beta-Si3N4, missing N atom (V_{N}), charge +2, spin 1/2, on the N site with 3 Si at a mean 1.73 Å, about Cs symmetry, nucleus: Si with 4 N at 1.72 to 1.76 Å, 2.96 Å from the atom with the most spin, mean of 4 alike by DD-PBE0 on HSE06 geometries (remark: this charge is never the stable one; the isotropic part lacks core polarization) => isotropic ²⁹Si hyperfine coupling a -5.38 MHz, axial ²⁹Si hyperfine coupling b (A∥ = a + 2b) -0.36 MHz
diamond cubic Si (Fd-3m), Be on Si's site, charge -1, spin 1/2, about C3v symmetry, nucleus: Si with 4 Si at 2.36 to 2.37 Å, 3.93 Å from the atom with the most spin, mean of 3 alike by DD-PBE0 on HSE06 geometries (remark: probably depends on the cell's size; the isotropic part lacks core polarization) => isotropic ²⁹Si hyperfine coupling a -6.08 MHz, axial ²⁹Si hyperfine coupling b (A∥ = a + 2b) -3.77 MHz
alpha-quartz SiO2 (P3_221), H-vacancy pair (H_{i}–V_{Si}), charge -2, spin 1/2, about C1 symmetry, nucleus: Si with 4 O at 1.58 to 1.64 Å, 3.71 Å from the atom with the most spin by r2SCAN on HSE06 geometries (remark: the isotropic part lacks core polarization) => isotropic ²⁹Si hyperfine coupling a -14.7 MHz, axial ²⁹Si hyperfine coupling b (A∥ = a + 2b) -1.78 MHz
4H-SiC (P6_3mc), H-Ge pair (H_{i}–Ge_{Si}), 4H polytype, charge 0, spin 1/2, on the quasi-cubic site of Si, about Cs symmetry, nucleus: Si with 4 C at 1.87 to 1.89 Å, 3.97 Å from the atom with the most spin, mean of 2 alike by PBEsol on HSE06 geometries (remark: this charge is never the stable one; the isotropic part lacks core polarization) => isotropic ²⁹Si hyperfine coupling a -31.2 MHz, axial ²⁹Si hyperfine coupling b (A∥ = a + 2b) -2.98 MHz
Si2N2O (Cmc2_1), missing Si atom (V_{Si}), charge +1, spin 1/2, about C1 symmetry, nucleus: Si with 1 O at 1.64 Å and 3 N at 1.70 to 1.72 Å, 1.64 Å from the atom with the most spin by DD-PBE0 on HSE06 geometries (remark: the state is in doubt; the isotropic part lacks core polarization) => isotropic ²⁹Si hyperfine coupling a 42.3 MHz, axial ²⁹Si hyperfine coupling b (A∥ = a + 2b) -1.10 MHz
zincblende SiGe (F-43m), H-vacancy pair (H_{i}–V_{Si}), an ordered alloy, charge -2, spin 1/2, about Cs symmetry, nucleus: Si with 4 Ge at 2.40 Å, 6.22 Å from the atom with the most spin, mean of 2 alike by r2SCAN on HSE06 geometries (remark: the isotropic part lacks core polarization) => isotropic ²⁹Si hyperfine coupling a -7.46 MHz, axial ²⁹Si hyperfine coupling b (A∥ = a + 2b) -0.98 MHz